Computed values

[DFT-r2SCAN] CaAgZn5 in Pnma: volume per atom = 16.7 A^3/atom
[DFT-r2SCAN] BaLaGa4 in Immm: unscreened plasma energy of the conduction electrons = 2.53 eV, lowest principal unscreened plasma frequency = 1.67 eV, lowest volume plasmon energy E_p = 11.40 eV, absorptance averaged over the solar spectrum in the opaque limit = 52 %, daylight transmission at 10 nm thickness = 32 %, hyperbolic bandwidth = 0.00 eV
[DFT-r2SCAN] La2YRu in Pnma: EFG tensor eigenvalue V_zz for Ru = 5.68 ×10²¹ V/m², quadrupole asymmetry parameter for ruthenium = 0.60, magnitude of e²qQ/h at the Ru site = 63.2 MHz, highest-frequency Ru NQR line = 17.8 MHz
[r²SCAN+rVV10] Cs3AuO2 in P2_1/c: mean Bader charge on cesium atoms = 0.78 e, mean Bader charge on gold atoms = 0.10 e, mean Bader charge on oxygen atoms = -1.22 e
[DFT-HSE06] C21H28Cl6O3 in P1: calculated direct gap E_g^dir = 3.95 eV, calculated band gap in the presence of spin-orbit coupling = 3.94 eV
[DFT-r2SCAN] LiAc3B2O8 in P-3m1: m_e* = 0.90 m_0
[r²SCAN+U] Sr2Mn(PO4)(P2O7) in P2_1/c: heat of formation = -2.85 eV atom⁻¹
[r²SCAN+rVV10] Cs5TaS4Br2 in Amm2: hull distance = 76 meV atom⁻¹, atomisation energy per atom = 3.94 eV atom⁻¹, theoretical density = 3.81 g/cc, formation energy E_f calculated with spin–orbit coupling (SOC) = -1.642 eV atom⁻¹